Computed values

[DFT (r2SCAN)] Ba2NiO6Re (space group Fm-3m, No. 225), species: O2: ΔE for O2 release = 5.47 eV per molecule, weight fraction released as O2 in the first step = 4.3 %
[DFT (r2SCAN)] NaV2O4 (space group Pnma), species: O2: ΔE for O2 release = 6.92 eV per molecule, weight fraction released as O2 in the first step = 4.2 %
[DFT (r2SCAN)] hexagonal perovskite Ba3Ir2MgO9 (remark: the crystal is unstable): ΔE for O2 release = 2.70 eV per molecule
[hybrid DFT (HSE06)] Ag2AlGaO4 (space group Pc, No. 7) (remark: the crystal is unstable): ΔE for O2 release = -0.60 eV per molecule
[DFT (r2SCAN)] BaHgO2 (space group R-3m, No. 166): ΔE for O2 release = 3.18 eV per molecule, weight fraction released as O2 in the first step = 4.3 %
[DFT (r2SCAN)] Cu3Mo2O9 (space group P-1, No. 2) (remark: the crystal is unstable): ΔE for O2 release = 3.02 eV per molecule
[DFT (r2SCAN)] CuNi2O4 (space group C2/m, No. 12) (remark: the crystal is unstable): ΔE for O2 release = -1.80 eV per molecule
[r2SCAN+U] LiVSi2O6 (space group C2/c): ΔE for O2 release = 8.09 eV per molecule, weight fraction released as O2 in the first step = 3.8 %